First-principles data

Task: estimate the r2SCAN + spin-orbit coupling result for Cs<sub>5</sub>Nb<sub>2</sub>S<sub>4</sub>Cl<sub>9</sub> (space group Immm).
Answer: n<sub>i</sub>(900 K) 6e+15 per cm³

Task: estimate the HSE06 + spin-orbit coupling result for CoP<sub>3</sub> (space group Im-3).
Answer: n<sub>i</sub>(300 K) 1.8e+17 per cm³, n<sub>i</sub>(600 K) 3e+18 per cm³ and n<sub>i</sub>(900 K) 1.1e+19 per cm³

Task: estimate the HSE06 + spin-orbit coupling result for Sr<sub>2</sub>AuP (space group P2<sub>1</sub>/m).
Answer: n<sub>i</sub>(600 K) 1.2e+15 per cm³ and n<sub>i</sub>(900 K) 1.2e+17 per cm³

Q: What does HSE06 + spin-orbit coupling give for WAlB MAB phase?
A: The n<sub>i</sub>(300 K) is 1.3e+21 per cm³, the n<sub>i</sub>(600 K) is 1.4e+21 per cm³ and the n<sub>i</sub>(900 K) is 1.5e+21 per cm³.

Q: What does r2SCAN + spin-orbit coupling give for LaBi<sub>5</sub>O<sub>9</sub> (space group Cm)?
A: The n<sub>i</sub>(900 K) is 2e+16 per cm³.

Task: estimate the HSE06 + spin-orbit coupling result for KNbS<sub>2</sub> (space group P6<sub>3</sub>/mmc).
Answer: n<sub>i</sub>(900 K) 5e+16 per cm³

Q: What does HSE06 + spin-orbit coupling give for K3BaCu7S6 (space group C2/m)?
A: The n<sub>i</sub>(600 K) is 2.1e+15 per cm³ and the n<sub>i</sub>(900 K) is 1.4e+17 per cm³.

Task: estimate the r2SCAN + spin-orbit coupling result for BiPdSbO<sub>6</sub> (space group P-31c) (remark: The undoped crystal's own electrons and holes change the coefficient by 10 μV/K or more up to 10¹⁸ per cm³ at 900 K, and the second set's often at heavier doping and lower temperature too. Those values hang on the gap, and on giving electrons and holes the same relaxation time. r2SCAN usually makes a gap too narrow. HSE06 gives these bands a gap of 2.10 eV).
Answer: n<sub>i</sub>(900 K) 1.6e+17 per cm³

Task: estimate the HSE06 + spin-orbit coupling result for Ba4O3 (space group P-43m).
Answer: n<sub>i</sub>(300 K) 8e+15 per cm³, n<sub>i</sub>(600 K) 1.9e+18 per cm³ and n<sub>i</sub>(900 K) 1.6e+19 per cm³

Q: What does r2SCAN + spin-orbit coupling give for PtTi<sub>3</sub>S<sub>8</sub> (space group R-3m) (remark: The undoped crystal's own electrons and holes change the coefficient by 10 μV/K or more up to 10¹⁹ per cm³ at 600 K and up to 10²⁰ at 900 K, and the second set's often at heavier doping and lower temperature too. Those values hang on the gap, and on giving electrons and holes the same relaxation time. r2SCAN usually makes a gap too narrow. HSE06 gives these bands a gap of 0.74 eV)?
A: The n<sub>i</sub>(300 K) is 8.2e+16 per cm³, the n<sub>i</sub>(600 K) is 5.1e+18 per cm³ and the n<sub>i</sub>(900 K) is 3.3e+19 per cm³.

Task: estimate the HSE06 + spin-orbit coupling result for Sc<sub>2</sub>Ir<sub>5</sub>SiB<sub>2</sub> (space group P4/mbm).
Answer: n<sub>i</sub>(300 K) 4.6e+21 per cm³, n<sub>i</sub>(600 K) 4.7e+21 per cm³ and n<sub>i</sub>(900 K) 4.7e+21 per cm³

Q: What does HSE06 + spin-orbit coupling give for BaAuTeF (space group P4/nmm)?
A: The n<sub>i</sub>(900 K) is 1.7e+16 per cm³.